Simulation summary

[rev-vdW-DF2] interstitial O in the Cu(100) subsurface, 1.7 O/nm², most stable site at depth ≤ 2.15 Å (remark: this method missed its lab check on pure metals): O absorption energy relative to H2O(g) − H2(g) (negative if exothermic) = 2.59 eV, energy relative to adsorbed O = 2.33 eV